## T-phase (P42/nmc) Hf<sub>0.5</sub>Zr<sub>0.5</sub>O<sub>2</sub> (001) film with 6 layers of metal ions and vacuum on both sides, indexed on a 3.6 × 3.6 × 5.2 Å cell, Hf and Zr in alternate planes, with 1 × (O added as a peroxide) on each face per 26 Å² cell
r2SCAN+rVV10 results
remark: not checked against measurements; the bare film is only metastable; it may have no barrier to the lower form; only metastable
reaction energy per O added to the bare film as a peroxide from O<sub>2</sub> (negative if favourable): -0.072 eV
IP − IP_bare (each from the bulk valence band edge and averaged over both faces): -0.02 eV

## a free-standing (001) film of 6 cation layers cut from polar orthorhombic (Pca21) ZrO2, polar axis c, with 1 × (F⁻ added on the positive face and O replaced by F on the negative face) per 27 Å² cell
LDA on r2SCAN+rVV10 geometries results
remark: not checked against measurements; rough, as the bare film leaves this phase
energy change relative to the clean slab per surface charge pair added, with HF uptake and H<sub>2</sub>O release (negative if favourable): -1.982 eV

## T-phase (P42/nmc) HfO<sub>2</sub> (112) film with 8 layers of metal ions and vacuum on both sides, indexed on a 3.6 × 3.6 × 5.2 Å cell, with 3 × (O replaced by NH) on each face per 36 Å² cell
HSE06 on r2SCAN+rVV10 geometries results
remark: not checked against measurements; the bare film is only metastable
surface functionalization energy per O replaced by NH (from the bare film, reactant NH<sub>3</sub>, byproduct H<sub>2</sub>O, negative if downhill): 0.725 eV